Simulation summary

La₂SbTe (R-3m) by SevenNet-l3i5 (machine-learned potential) → lowest ω_opt(Γ) (< 0 if imaginary) 79.11 cm⁻¹
Sc₂CS (R-3m) by DFT (r2SCAN) → electronic density of states near the Fermi level (within about 0.2 eV) 0.032 states/eV per atom
fergusonite LuNbO₄ (C2/c) by DFT-PBEsol → volume per atom 11.7 Å³ per atom
FeNi₃ (I4/mmm), on the lattice of FePd3 by DFT (r2SCAN) → net magnetic moment μ 1.41 Bohr magnetons per atom; vs measured: unstrained FeNi3 (Cu3Au type, Pm-3m): saturation moment per atom 1.2 μB (0 K, ordered state)